Simulation summary

We ran r2SCAN on orthorhombic HgSiSe3 [C2221] and found that its bulk modulus is 28 GPa.
When orthorhombic Li2CdBr4 [Cmmm] is calculated with r2SCAN+rVV10, the bulk modulus is 25 GPa.
We ran r2SCAN on YZr2N3 [P4/mmm] and found that its bulk modulus is 223 GPa.
When Cu2CdZnTe4 [Pmn21] is calculated with r2SCAN, the bulk modulus is 51 GPa.
When monoclinic NiGeO3 [C2/c] is calculated with r2SCAN+U, the bulk modulus is 148 GPa.
We ran r2SCAN on orthorhombic Na2Pt2Ge [Immm] and found that its bulk modulus is 69 GPa.
We ran r2SCAN on monoclinic Rb2Si2O5 [C2/c] and found that its bulk modulus is 29 GPa.
We ran r2SCAN on monoclinic Li5Zn2Ni3In5O15 [C2] and found that its bulk modulus is 141 GPa.
We ran r2SCAN on Ag2MgSnO4 [C2/m] and found that its bulk modulus is 124 GPa.
When tetragonal CsAsO3 [P-421c] is calculated with r2SCAN, the bulk modulus is 20 GPa.
We ran r2SCAN on tetragonal LaNiC [P42/mmc] and found that its bulk modulus is 122 GPa.
When monoclinic AuSi2Sb3 [Cc] is calculated with r2SCAN, the bulk modulus is 60 GPa.